Calculations on the Σ3 (22-1)/(001)[1-10] asymmetric tilt grain boundary in bcc Mo with DFT-PBEsol (remark: the same calculation in r2SCAN missed its lab check) yield a grain boundary energy of 1.356 J/m².